{"formula": "thermal ALD Ir on Ir(111), pulse sequence Ir(CH₂CHCH₂)₃ → O₃ → H₂", "case": "doses: 10 Pa for 2 s then 100 Pa for 10 s then 100 Pa for 10 s, with 5 s purges", "xc": "a mean-field microkinetic model on optB88-vdW//rev-vdW-DF2 (worse than guessing on published processes)", "remark": "this model missed its lab check; the precursor already loosens a ligand as it lands; the model has no sink for the precursor's carbon, so any that stays limits growth; self-limited growth", "net GPC (Ir, 200 °C) [atoms/nm²]": 1.4, "net GPC (Ir, 300 °C) [atoms/nm²]": 1.4}